Task: estimate the vdW-DF result for In2AsBi (#115).
Answer: volume 30.1 Å³/atom

Q: What does PBEsol give for Cd3Se2Te (P3m1) (+1% biaxial strain in the (0001) plane)?
A: The volume is 30.4 Å³/atom.